DFT results

| crystal | system | method | remark | C 1s chemical shift referenced to the carbon atom bonded to 2 H, N and C in the free tetrakis(ethylmethylamido)hafnium molecule [eV] |
|---|---|---|---|---|
| α-cristobalite SiO2 (101) with silanol number αOH = 4.9 nm⁻² (single silanols) | C atom (in C7H20HfN3; bonded to 2 H, N and C; one of 2 alike) of the adsorbed product of the step O-Hf(NEtMe)3* + MeNH2 → O-Hf(NHMe)(NEtMe)2* + HNEtMe (earlier: Hf(NEtMe)4 binds at O-H and loses NEtMe as HNEtMe), coverage 0.61 per nm² | HSE06 ΔSCF on r2SCAN+rVV10 geometries | not checked against measurements; the product may have lower forms | -0.19 |